Calculated properties

## clean copper (111) surface, bis(cyclopentadienyl)cobalt adsorbed, 0.88 nm² of surface per supercell
rev-vdW-DF2//r2SCAN+rVV10 results
remark: this method missed its lab check on desorption
molecular adsorption energy (negative if bound): -1.07 eV

## 4H-CSi, complex formed by F at the C position and a N interstitial, 4H polytype, charge +1, spin 1/2, on the hexagonal site of C, about Cs symmetry, nucleus: Si with 3 C at 1.85 to 1.89 Å and 1 N at 1.86 Å, 1.86 Å from the atom with the most spin, mean of 2 alike
PBEsol on HSE06 geometries results
remark: a lower, rearranged state exists; the isotropic part lacks core polarization
isotropic ²⁹Si hyperfine coupling a: -2.46 MHz
axial ²⁹Si hyperfine coupling b (A∥ = a + 2b): -0.92 MHz

## Sb substituting for Si at the Σ3 (112)[1-10] symmetric tilt grain boundary in fluorite CoSi2, one solute atom per 1.04 nm²
DFT-r2SCAN results
remark: not checked against measurements; the fracture surfaces are metastable
Rice-Wang change in the work of separation per solute atom (negative if embrittling) (solute at its most stable site on either fracture surface): -1.79 eV
change in the work of separation per area (solute at its most stable site on either fracture surface): -0.28 J/m²
free-surface segregation energy from a substitutional site in bulk CoSi2 (negative if bound) (solute at its most stable site on either fracture surface): -2.47 eV

## hydrogen-terminated silicon (110) with one Si-H bond per top-layer atom, etch step (*Si)(*SiH)2SiF + HF(g) + H2O(g) → (*SiH)2SiF2 + *SiH + H2O(g) (HF breaking the Si-Si back bond, with H2O as the proton's relay), simulation box with 1.25 nm² in-plane area
RPBE//r2SCAN+rVV10 results
remark: r2SCAN+rVV10 missed its lab check on barriers; a higher saddle may lie on the way; the saddle covers only part of the step
activation barrier (from the adsorbed state): 1.94 eV
transition-state energy (relative to the separated reactants): 1.57 eV
reverse barrier (from the adsorbed products): 2.23 eV

## surface-bound MoOI₂ on silicon-terminated Mo₃Si(110)
rev-vdW-DF2 results
remark: this method missed its lab check
adsorption energy (negative if bound): -4.75 eV
formation energy (against Mo(s), HI(g), H2O(g) and H2(g)): -3.80 eV

## 6-atom tungsten nucleus on the surface of monolayer MoS₂, prior to any reaction with the substrate
HSE06+D3(BJ)//r2SCAN+rVV10 results
remark: the same calculation in r2SCAN+rVV10 missed its lab check; rests on an intact structure that is metastable against reacting with the surface
energy of the heaped or upright form less the flat-lying form: -2.90 eV

## isolated neutral Ta–W atom pair, collision: head-on, energy: CM frame, electronic state: lowest found
scalar-relativistic Hartree-Fock results
remark: not checked against measurements; lacks spin-orbit coupling, which matters here
distance of closest approach (at 3 eV): 1.935 Å
distance of closest approach (at 10 eV): 1.669 Å
distance of closest approach (at 30 eV): 1.438 Å
distance of closest approach (at 100 eV): 1.194 Å

## gaseous V(SH)3, name: tris(sulfanyl)vanadium
binary-encounter-Bethe (BEB) theory on Hartree-Fock orbitals with an ωB97M-V threshold results
remark: not checked against measurements; its ionization threshold is unsure; Hartree-Fock's electronic state may differ from DFT's
electron-impact ionization rate coefficient (Maxwellian electrons, kT = 2 eV): 5.3e-16 m³/s
electron-impact ionization rate coefficient (Maxwellian electrons, kT = 3 eV): 4.1e-15 m³/s
electron-impact ionization rate coefficient (Maxwellian electrons, kT = 5 eV): 2.5e-14 m³/s
electron-impact ionization rate coefficient (Maxwellian electrons, kT = 10 eV): 1.2e-13 m³/s

## gas-phase reaction NbI5 → NbI4 + I
r2SCAN+rVV10//PBE0-D3(BJ) results
remark: not checked against measurements
reaction enthalpy at 298 K: 146.8 kJ/mol

## HF-assisted hydrolysis of the Si–N bond in the silicon nitride cluster model Si(NH₂)₃-N(SiH₃)₂ in aqueous solution, associative pathway, 3 additional explicit waters, etchant concentration 1 mol/L
r2SCAN-D4/SMD//B3LYP-D4 results
remark: this method missed its lab check
Gibbs energy of the third intermediate relative to the separated reactants (adduct, 25 °C): -69.8 kJ/mol
Gibbs energy of the fourth transition state relative to the separated reactants (Si-O forms, 25 °C): 5.2 kJ/mol
Gibbs energy of the fourth intermediate relative to the separated reactants (adduct, 25 °C): -17.6 kJ/mol
Gibbs energy of the fifth transition state relative to the separated reactants (2 H transfers, 25 °C): -18.4 kJ/mol
Gibbs energy of the fifth intermediate relative to the separated reactants (adduct, 25 °C): -82.0 kJ/mol
Gibbs energy of the sixth transition state relative to the separated reactants (2 H transfers, 25 °C): -0.4 kJ/mol

## aqueous oxidation of the Si-H bond of Si(OSiH3)2(SiH3)-H (a cluster model of silicon's native oxide) by peracetic acid, 1 M etchant, +3 explicit H2O, multi-step oxidation
r2SCAN-D4/SMD//B3LYP-D4 results
remark: this method missed its lab check
Gibbs energy barrier at 25 °C (largest rise from the reactants or any minimum reached first): 56.0 kJ/mol
log10 of the Eyring rate per bond in s⁻¹ (25 °C, 1 mol/L of etchant): 3.0

## the aqueous equilibrium [Zn(H2O)6]²⁺ + C2H3O3⁻ ⇌ [Zn(C2H3O3)(H2O)4]⁺ + 2 H2O, ligand, in any protonation state: glycolate
PBE0-D3(BJ)/SMD//B3LYP-D4 with 12 explicit outer waters results
remark: the same calculation in ωB97M-V/SMD missed its lab check; the method's mean absolute error on like measurements is 2.2 log units
log10 of the binding constant at 25 °C: 6.8

## amorphous oxide with a metal composition of In:Ga:Zn = 3:1:1, In atom (neighbours O at 2.08, 2.11, 2.21, 2.22 and 2.32 Å; nearest metal Zn at 3.19 Å; 2.2 Å from the defect) at an O vacancy (charge +2; the missing O was bonded to 3 In; nearest metals In at 2.2 Å, In at 2.2 Å, In at 2.7 Å, In at 3.4 Å and In at 3.6 Å)
LAK ΔSCF on r2SCAN geometries results
remark: not checked against measurements; a learned potential made the glass; includes a lasting rearrangement of the glass; without the cell's charged background, about 0.2 eV higher per unit of positive charge
core-level In 3d binding-energy shift (relative to its element's mean in the defect-free film): 0.33 eV

## GaHfPt (P6̄2c, hexagonal), r2SCAN lattice parameters and atomic positions
r2SCAN + Boltzmann transport with a constant relaxation time results
remark: this method missed its lab check on Hall coefficients for a constant mean free path; a component's sign depends on the scattering that is assumed; so anisotropic that a polycrystal's value can lie far from the mean
ordinary weak-field Hall coefficient at 295 K (negative if electron-like) (field along a): -4.20 ×10⁻¹⁰ m³/C
ordinary weak-field Hall coefficient at 295 K (negative if electron-like) (field along c): 1.50 ×10⁻¹⁰ m³/C
ordinary weak-field Hall coefficient at 295 K (negative if electron-like) (averaged over directions): -2.31 ×10⁻¹⁰ m³/C

## supported cluster of 4 iridium atoms on bare β-Mo₂N(001), most stable three-dimensional or standing geometry
DFT-PBEsol results
shortest Ir-Ir distance within the cluster: 2.46 Å
shortest distance to a surface N atom: 1.95 Å
net Bader charge on the cluster: -1.58 e
net Hirshfeld spin moment on the cluster: 0.0 μB
adhesion energy against the free cluster frozen in this shape (positive if bound): 14.63 eV

## isolated neutral As–Ba atom pair, lowest-energy electronic state found
scalar-relativistic r2SCAN results
energy of the next electron configuration found above the lowest (0.3 Å apart): 0.82 eV
energy of the next electron configuration found above the lowest (0.4 Å apart): 0.45 eV
energy of the next electron configuration found above the lowest (0.6 Å apart): 0.95 eV
energy of the next electron configuration found above the lowest (0.7 Å apart): 0.05 eV
energy of the next electron configuration found above the lowest (1.1 Å apart): 0.86 eV
energy of the next electron configuration found above the lowest (1.2 Å apart): 0.45 eV

## In–O bond cleavage in In(OH)F(H₂O)-OIn(OH)₂(H₂O) (a cluster model of In₂O₃) by HF in aqueous solution, explicit solvation by 3 further H2O, 1 mol dm⁻³ etchant, mechanism in which the metal first coordinates the new ligand
ωB97M-V/C-PCM//B3LYP-D4 results
remark: this method missed its lab check; the metal has fewer neighbors than in many solids, so may react far more easily than its film; the metal may hold too few waters; ωB97M-V's barriers on metals are below measured ones; forms with a further bridge, which can be much lower, were left out
Gibbs energy barrier at 25 °C (largest rise from the reactants or any minimum reached first): 51.3 kJ/mol
log10 of the Eyring rate per bond in s⁻¹ (25 °C, 1 mol/L of etchant): 3.8

## asymmetric 33.6° grain boundary (-2 -13 5)/(-3 -3 2) (Σ33) in CsCl-type NiAl
DFT-r2SCAN results
radius of the largest interstitial hole, to the nearest nucleus: 2.01 Å

## O-precovered Ru(0001) (0.25 ML, hcp sites, 2×2), As atom (bonded to 3 H, and to Ru of the surface) of intact adsorbed AsH3, adsorbate coverage of 0.99 per nm²
PBEsol ΔSCF on r2SCAN+rVV10 geometries results
remark: not checked against measurements; at best metastable, as a reacted form is lower
core-level As 3d5/2 binding-energy shift (relative to As bonded to 3 H in gaseous AsH3, after adding the adsorbate-free surface's work function): -1.32 eV

## m-HfO₂, complex formed by a F interstitial and a H interstitial, total magnetization (μB): 1 for q = -1, 0 for q = -2, metastable minimum for q = -1
DFT-r2SCAN results
remark: one charge is never the lowest (negative U); the pair isn't bound at some charges; the host also self-traps holes; such energies were too low in their lab check
vertical emission energy if radiative (hole capture at charge -2): 0.62 eV
vertical photoionization energy (hole release from charge -1): 4.06 eV

## a-Al₂O₃ functionalized with OH at 7.2 groups/nm², surface O atom (bonded to H and 2 Al; donating an H bond to O; 2.5 Å below the adsorbate-free surface's top heavy atom) beside intact adsorbed SiHCl3, adsorbate coverage of 0.90 per nm²
r2SCAN on r2SCAN+rVV10 geometries results
remark: one small patch, and a learned potential made the glass; the surface is metastable, as it has a lower form; at best metastable, as a reacted form is lower; a bond of the surface opens
Bader charge of O (ground state): -1.56 e
Bader charge of O (with the core hole, counting its charge): -0.92 e

## COOH* dissociation to CO* + OH* on TaSi₂(101̄2)-Si
harmonic transition-state theory on optB88-vdW//rev-vdW-DF2 results
remark: the same calculation in rev-vdW-DF2 missed its lab check on barriers; the surface itself rearranges
log10 of the forward rate constant in s⁻¹ (200 °C): 4.3
log10 of the forward rate constant in s⁻¹ (300 °C): 5.8
log10 of the forward rate constant in s⁻¹ (400 °C): 6.8
log10 of the backward rate constant in s⁻¹ (300 °C, per site at unit coverages): -4.0

## vacant Si site near the SiO₂/4H-SiC interface, SiO₂ on both polar faces, interface 1: SiO₂ on the (0001) Si-polar face of 4H-SiC, site 3.2 Å into the 4H-SiC, 4 C neighbours
DFT-HSE06 results
remark: one site in one model; one charge is only metastable; this method missed its lab check
transition level above valence band of 4H-SiC (-3/-4): 3.25 eV
transition level below conduction band of 4H-SiC (-3/-4): -0.12 eV
transition level above valence band of amorphous SiO2 (-3/-4): 5.38 eV
transition level below conduction band of amorphous SiO2 (-3/-4): 2.09 eV

## amorphous In-Ga-Zn oxide (In:Ga:Zn = 4:1:1), O atom (bonded to 2 In and 1 Ga; 3.07 Å from the defect) at interstitial H (charge -1; as a hydroxyl; nearest metals Ga at 2.4 Å, In at 2.6 Å, In at 2.7 Å, In at 2.8 Å and In at 3.2 Å)
LAK on r2SCAN geometries results
remark: such values missed their lab check; a learned potential made the glass; metals trap two of the electrons, and in HSE06 such forms are almost never as stable as charge +1; includes a lasting rearrangement of the glass
quadrupole coupling C_Q of ¹⁷O: 5.32 MHz

## GeHfPd (P2₁/m, monoclinic), r2SCAN cell and atomic positions, with c > a > b
LAK + Boltzmann transport with a constant mean free path results
remark: the same calculation in r2SCAN missed its lab check; so anisotropic that a polycrystal's value can lie far from the mean
apparent carrier density from the size of the mean Hall coefficient at 295 K: 0.613 ×10²² cm⁻³
Hall mobility at 295 K per nm of mean free path: 1.90 cm²/(V s)

## GaNiY (Pnma, orthorhombic), r2SCAN cell and atomic positions, with c > a > b
DFT-HSE06 results
mean Fermi velocity: 4.89 ×10⁵ m/s

## AlCu (C2/m, monoclinic), vacancy-mediated Al self-diffusion jump, Al(4i) → equivalent Al(4i), d = 2.85 Å, jump vector (0.19, -0.5, 0.08) in units of a, b, c, β = 125°, nearest neighbor Cu at 2.43 Å
PBEsol + a wind-force scattering model results
remark: the same calculation in r2SCAN missed its lab check
electron-wind coefficient K, the wind's effective charge times the resistivity (negative if pushed along the electron flow) (current along the jump): -78 μΩ cm

## AgPt₅Si (P4/mmm, tetragonal), r2SCAN lattice parameters and atomic positions
PBEsol + Boltzmann transport with a constant mean free path results
remark: not checked against measurements
transverse orbital magnetoresistance Δρ/ρ (averaged over three axes, with field times mean free path at 100 T nm): 3.2 %
transverse orbital magnetoresistance Δρ/ρ (averaged over three axes, with field times mean free path at 1000 T nm): 59 %
longitudinal orbital magnetoresistance Δρ/ρ (averaged over three axes, with field times mean free path at 100 T nm): 1.4 %
longitudinal orbital magnetoresistance Δρ/ρ (averaged over three axes, with field times mean free path at 1000 T nm): 22 %

## O vacancy near the interface of nitrided SiO2 on Si(001), 5.0 Å into the amorphous SiO2 from interface 1, total charge 0, reaction: Si-Si + H2 → Si-H + H-Si
DFT-HSE06 results
remark: one path at one site in one model; not checked against measurements
forward barrier: 2.41 eV
reverse barrier: 2.26 eV
reaction energy (final less initial state): 0.15 eV

## α-cristobalite SiO₂(101) surface with 4.9 single silanol groups per nm², adsorbed product of the step O-Si(nPr)(OMe)2* + H2O → O-Si(OH)(OMe)2* + C3H8 (earlier: Si(nPr)(OMe)3 binds at O-H and loses OMe as MeOH), adsorbate coverage of 0.61 per nm²
r2SCAN on r2SCAN+rVV10 geometries results
remark: the product may have lower forms
shift of the vacuum level by the adsorbate (relative to the adsorbate-free surface): -0.12 eV

## GaN (P6₃mc, hexagonal), vacancy on the N sublattice near the core of the pure-screw threading dislocation with b = [0001], [0001] Burgers vector, [0001] line, energetically preferred core among those found, defect–defect distance along the line 10.4 Å
DFT-r2SCAN results
distance of its best site from the core's centre (charge +1): 0.5 Å
excess Voronoi volume of its best site in the clean core (charge +1): -3.9 %

## the reaction SiH2I2* → SiHI2* + H* on Si-terminated NiSi2(111)
harmonic transition-state theory on optB88-vdW//rev-vdW-DF2 results
remark: the same calculation in rev-vdW-DF2 missed its lab check on barriers
log10 of the forward rate constant in s⁻¹ (200 °C): 6.5
log10 of the forward rate constant in s⁻¹ (300 °C): 7.7
log10 of the forward rate constant in s⁻¹ (400 °C): 8.5
log10 of the backward rate constant in s⁻¹ (300 °C, per site at unit coverages): 0.3
log10 of the reaction probability per collision from the gas (300 °C): -3.9